First-principles data

Formula	Symmetry	Case	Method	Remark	Result
wurtzite gallium phosphide	#186	under biaxial strain of +2% in the (10-10) plane	GFN1-xTB (tight binding)	-	E_strained − E_unstrained 7.742 meV per atom; average in-plane stress (σ_xx + σ_yy)/2 (tensile > 0) 2.681 GPa
Mg14SnSb	#38	under biaxial strain of -2.4% in the (001) plane	DFT (PBEsol)	doubtful	E_strained − E_unstrained 7.985 meV per atom
Ga4TeSe3	#156	under uniaxial strain of +1.5% in the [11-20] direction	DFT-LDA	-	E_strained − E_unstrained 1.446 meV per atom; uniaxial stress σ (positive in tension) 1.227 GPa
YSc2N3	#164	under uniaxial strain of -2% in the [0001] direction	DFT (PBEsol)	-	E_strained − E_unstrained 5.482 meV per atom; uniaxial stress σ (positive in tension) -7.189 GPa
bronze-phase titanium dioxide	-	-3% [010] uniaxial strain, lateral dimensions fixed	Buckingham (force field)	-	E_strained − E_unstrained 13.14 meV per atom; uniaxial stress σ (positive in tension) -12.31 GPa
B2 NiAl	Pm-3m	-2% uniaxial strain along [110]	PET-OMat-S (machine-learned potential)	-	E_strained − E_unstrained 2.855 meV per atom; uniaxial stress σ (positive in tension) -3.737 GPa
Ag3Zn3CdSn	#25	+1.6% biaxial strain in (100), no Poisson relaxation	MACE-MPA-0 (machine-learned potential)	-	E_strained − E_unstrained 4.171 meV per atom; average in-plane stress (σ_xx + σ_yy)/2 (tensile > 0) 2.072 GPa
hexagonal tungsten trioxide	#191	under uniaxial strain of -1% in the [11-20] direction	MACE-MPA-0 (machine-learned potential)	-	E_strained − E_unstrained 1.525 meV per atom; uniaxial stress σ (positive in tension) -3.112 GPa
LaAgPb5	#123	under biaxial strain of +0.75% in the (001) plane	DFT (PBEsol)	doubtful	E_strained − E_unstrained 0.454 meV per atom
Ge3Si7	Imm2	+1.6% biaxial strain in the (001) plane, other dimensions held	PET-MAD-S 1.6 (machine-learned potential)	-	E_strained − E_unstrained 6.092 meV per atom; average in-plane stress (σ_xx + σ_yy)/2 (tensile > 0) 2.822 GPa
NaLiCu2Se2	#71	+2% biaxial strain in (001), no Poisson relaxation	PET-OMat-S+D3(BJ) (machine-learned potential)	-	E_strained − E_unstrained 2.698 meV per atom; average in-plane stress (σ_xx + σ_yy)/2 (tensile > 0) 0.890 GPa
In3SbP2	#119	under biaxial strain of -1% in the (110) plane	PET-OMat-S (machine-learned potential)	-	E_strained − E_unstrained 1.364 meV per atom; average in-plane stress (σ_xx + σ_yy)/2 (tensile > 0) -0.712 GPa